First-principles data

Crystal & Space group & System & Functional & Electronic density of states near the Fermi level (within about 0.2 eV) [states/eV per atom] \\
\hline
Sc$_2$Al$_3$Ge$_2$ & C2/m & - & r2SCAN+SOC & 0.306 \\
Ca$_3$Zn (100) surface & Pnma & 7.9 Å thick film & GGA-PBEsol & 1.114 \\